At the GFN1-xTB (tight binding) level, AgCu8 (C2/m) shows a ΔE relative to P-31m of 1.21 meV atom⁻¹.
At the WC level, Cr2N (P42/mnm) (remark: doubtful: it includes the strain energy of another functional's geometry) shows a ΔE relative to P-31m of 74.03 meV atom⁻¹.